Compound, Symmetry, System, Functional, Remark, Result
baddeleyite-type hafnia, -, "Fe on the Hf site, most favourable atomic arrangement for each defect charge", HSE06, the spin is unsure; the supercell may bias an open shell's anisotropy; not checked against measurements, "algebraically smallest eigenvalue of Pij, the elastic dipole tensor, in the 0 charge state (positive if the crystal expands) -11.0 eV; intermediate eigenvalue of the elastic dipole tensor in charge state 0 (positive for lattice expansion) -3.9 eV; elastic dipole tensor, max. principal value (q = 0, > 0 for expansion) 0.8 eV"
4H-silicon carbide, -, "vacancy-Ge pair (V(Si)–Ge(Si)), at the energy minimum of the migration path", r2SCAN, a rival form or path lies close; the pair may not be bound; the supercell may bias an open shell's anisotropy; not checked against measurements, "minimum principal component of the elastic dipole tensor, charge state -2, Fermi level at the valence band maximum (positive for expansion) 4.4 eV; middle eigenvalue of the elastic dipole tensor, charge state -2, EF at the valence band maximum (positive for lattice expansion) 5.2 eV; largest elastic dipole eigenvalue at charge -2, Fermi energy at the valence-band maximum (positive if the lattice expands) 17.6 eV"
wurtzite AlN, P63mc, "B on Al's site next to C on N's site, in its lowest form at each charge", HSE06, not checked against measurements, "minimum principal component of the elastic dipole tensor, charge state +2, Fermi level at the valence band maximum (positive for expansion) -15.1 eV; middle eigenvalue of the elastic dipole tensor, charge state +2, EF at the valence band maximum (positive for lattice expansion) -10.2 eV; largest elastic dipole eigenvalue at charge +2, Fermi energy at the valence-band maximum (positive if the lattice expands) 19.6 eV"